At the r2SCAN level, Rb3TlLa2In2O8 (C2/m, No. 12) (remark: doubtful: the cell and its end members may not have kept one structure) shows an energy of mixing from Rb2LaInO4 and Tl2LaInO4 in the P2/m structure of -0.644 meV/atom.